Calculations on SrRh3P3 (C2/m) with r2SCAN yield a mean interband ε2 from 800 to 2500 nm of 29.